Simulation summary

With Boltzmann equation in r2SCAN+D4, we obtain for Ge$_{2}$SiAs (space group R$\bar{3}$m, no. 166) a share of the lattice thermal conductivity that is tunnelling between modes at 300 K by the Boltzmann equation in r2SCAN of 0.44 %, a mean lattice thermal conductivity at 300 K by the Boltzmann equation in r2SCAN of 26.13 W/(m K), a mean width of the phonons, as a share of their frequency, in r2SCAN with dispersion forces at 300 K of 0.4 %, a lattice thermal conductivity in r2SCAN with dispersion forces at 300 K in the worst direction of 3.81 W/(m K) and a ratio of the best direction's lattice thermal conductivity to the worst's at 300 K by the Boltzmann equation in r2SCAN of 9.80.

Calculations on Sr$_{6}$PbFe$_{4}$O$_{10}$Br$_{4}$Cl$_{2}$ (space group P$\bar{4}$m2, no. 115) with DFT-HSE06 (remark: or more, without spin-orbit coupling) yield a hole mass in HSE06, in the heaviest direction of 50 mₑ.

Calculations on Si$_{3}$H$_{4}$ (space group I$\bar{4}$m2, no. 119) (non-spin-polarized) with DFT-r2SCAN yield a volume of 16 Å³/atom.

Calculations on SrGa$_{2}$P$_{2}$ (space group P6$_{3}$/mmc, no. 194) with DFT-r2SCAN yield an energy of formation of -0.8 eV/atom.

Calculations on the (10$\bar{1}$4) Ti$_{2}$B$_{2}$C surface (space group P6$_{3}$/mmc, no. 194) with DFT-PBEsol yield a work function of 4.2 eV.

Calculations on Cr$_{4}$C$_{3}$N (space group P$\bar{6}$m2, no. 187) with DFT-r2SCAN yield a volume of 8 Å³/atom.

Calculations on PdAu$_{3}$Be$_{4}$ (space group R3, no. 146) with DFT-r2SCAN yield a phonon-limited resistivity at 300 K along the best direction in r2SCAN of 16.28 μΩ cm, a ratio of the highest to the lowest resistivity by direction in r2SCAN of 1.17, a phonon-limited resistivity at 77 K by Ziman's formula in r2SCAN of 2.42 μΩ cm, a rise of the phonon-limited resistivity with temperature at 300 K in r2SCAN of 0.391 % per K, a Drude lifetime of the electrons at 300 K in r2SCAN of 7.5 fs and a plasma energy in r2SCAN of 6.01 eV.

Calculations on TaNi2B2 (space group I4/mmm) with DFT-r2SCAN yield a shear modulus of 185 GPa and a Young's modulus of 459 GPa.